Computed values

[RPBE-D3//r²SCAN+rVV10] Hf(NEtMe)4 adsorbed on a free sheet of graphene, non-dissociative adsorption, θ = 0.77 nm⁻² (remark: not checked against measurements): adsorption energy E_ads (negative = exothermic) = -0.82 eV
[r2SCAN] Pd2Al3 (P-3m1), Al(i) defect, most stable open-site configuration found, dumbbells excluded: ΔV_rel, 135-site supercell = 6.2 Å3, Bader charge on the interstitial Al atom = 0.84 e
[harmonic transition-state theory on optB88-vdW//rev-vdW-DF2] loss of one H atom from adsorbed CH3CH2CH2CH to the surface, forming CH3CH2CH2C* and H*, on Si-terminated WSi2(112) in the tetragonal phase (remark: the same calculation in rev-vdW-DF2 missed its lab check on barriers): log10 of the rate constant of the forward reaction in s⁻¹ at 200 °C = 6.4, log10 of the rate constant of the forward reaction in s⁻¹ at 300 °C = 7.6, log10 of the rate constant of the forward reaction in s⁻¹ at 400 °C = 8.4, base-10 logarithm of the per-site reverse rate constant in s⁻¹ at 300 °C and unit coverages = 3.4
[r²SCAN+rVV10] AlN(0001), with NH2 on three in four of the top Al atoms and NH3 on the rest, reaction N-H* + Hf(NMe2)4 → N-Hf(NMe2)3* + HNMe2 (Hf(NMe2)4 = tetrakis(dimethylamido)hafnium), 1.00 nm² cell (remark: this method missed its lab check on barriers; crowded by its periodic images; the polar slab has an unscreened field): transition-state energy relative to the adsorbed state = 0.66 eV, TS energy relative to separated reactants = -0.13 eV
[HSE06 + transition-state theory with r²SCAN prefactors] hydrogen interstitial (H_i) in amorphous In-Ga oxide with In:Ga = 3:1, independent structural model 1 with 180 atoms (remark: a learned potential made the glass; the activation energy is too high, to judge by measurements): diffusion activation energy of the defect (charge state +1, 100–400 °C) = 1.23 eV, log10 of the pre-exponential factor of the diffusion coefficient in cm²/s, q = +1, from 100 to 400 °C = -1.4
[ωB97X-D3(BJ)] transition state of the gas-phase abstraction TiCpCl3 + H → TiCpCl2 + HCl, on the doublet surface: length of the breaking Ti–Cl bond = 2.23 Å, MBO(Ti–Cl) for the breaking bond = 1.01, forming H–Cl bond length = 1.85 Å, Mayer bond order of the forming H-Cl bond = 0.22
[PBEsol + Boltzmann transport with a constant mean free path] half-Heusler MgPtSb (F-43m), r2SCAN structure (remark: the same calculation in r2SCAN missed its lab check): 295 K Hall concentration (unsigned, from the mean Hall coefficient) = 2.73 ×10²² cm⁻³, Hall mobility at 295 K divided by the mean free path in nm = 1.98 cm²/(V s)
[transition-state theory on rev-vdW-DF2//r²SCAN+rVV10] amorphous Al2O3 film surface with an areal OH density of 7.2/nm², reaction O-H* + MoO2Cl2 → O-MoO2Cl* + HCl at a full inhibitor layer of butyltrihydroxysilane (bound by Si(nBu)(OH)3 + OH* → SiC4H11O3* + H2O; 3.6 per nm²), 1.11 nm² periodic slab, gas held at 10 Pa (remark: not checked against measurements; from a constrained structure, not a true saddle; one patch of a glass that a learned potential made; the slab has a lower form; with estimated vibrations): log10[k(400 °C)/s⁻¹] for the adsorbed precursor state reacting = 5.2
[r²SCAN on r²SCAN+rVV10 geometries] low-cristobalite SiO2 (101) facet terminated by single silanols at 4.9/nm², C atom (in C7H15N2, which has no bond to the surface; bonded to N and 2 C; one of 2 alike) of reacted N,N'-dimethyl-2,4-pentanediimine (enamine) (turned into C7H15N2 (with H from the slab, with no bond to the surface)), adsorbed at an areal density of 0.61/nm² (remark: other products may be lower): ground-state Bader charge of C = 0.45 e, C Bader charge (core-hole state, incl. hole charge) = -0.67 e, adsorbate's uptake of Bader electrons in response to core ionisation (overstates the charge transfer) = 0.08
[PBE0-D3(BJ)/SMD//B3LYP-D4 with no outer waters] aqueous conversion of [Zn(C6H4N3)(H2O)5]⁺ (octahedral, singlet, ligand bound by 1 ring N) to [Zn(C6H5N3)(OH)(H2O)3]⁺ (trigonal bipyramidal, singlet, ligand bound by 1 ring N, protonated at ring N), balanced by liquid water; ligand, in any protonation state: benzotriazole (remark: not checked against measurements): standard ΔG at 25 °C = 12.6 kJ/mol
[harmonic transition-state theory on optB88-vdW//rev-vdW-DF2] the reaction NH3* + I* → NH2* + HI* on Hf/N-terminated HfN(100) (remark: the same calculation in rev-vdW-DF2 missed its lab check on barriers; the program warned about an electronic state; a lower path, on which other bonds change too, may exist; freeing the products takes more than this barrier; a lower minimum lies just before the saddle; probably too high; only an estimate, as no saddle converged; a reactant or product has no intact minimum): log10 of the forward rate constant in s⁻¹ at 200 °C, per site at unit coverages = -6.7, log10 of the forward rate constant in s⁻¹ at 300 °C, per site at unit coverages = -3.2, log10 of the forward rate constant in s⁻¹ at 400 °C, per site at unit coverages = -0.8
[r2SCAN] H-terminated Si(111) (initially one H per surface Si) with 0.9 H atoms per nm² replaced by F, recoil ejection of SiF from the surface, SiF recoiling as a unit along the outward normal, bound to the surface by 3 Si–Si bonds, its Si initially 1.63 Å below the uppermost atom, 1.15 nm² supercell at 0 K (remark: Bader's method divides the host's own bonds unreliably): initial Bader charge of the Si recoil atom = 0.65 e, mean Bader charge on the bonded Si neighbors before the kick = 0.02 e